According to r2SCAN+rVV10, the reaction OMe* + H* → MeOH (ligand's removal by adsorbed hydrogen; following MeOH → OMe* + H*) on clean Al(111) (lateral cell area of 1.10 nm²) has a H-O distance at the transition state (a bond that the reaction forms) of 1.36 Å, a H-Al distance at the transition state (a bond that the reaction breaks, shorter of two) of 2.06 Å, a H-Al distance at the transition state (a bond that the reaction breaks, longer of two) of 3.50 Å, a O-Al distance at the transition state (a bond that the reaction breaks, shortest of 3) of 1.85 Å, a O-Al distance at the transition state (a bond that the reaction breaks, longest of 3) of 3.82 Å and a lower bound on the transition state's imaginary frequency of 1313 cm-1.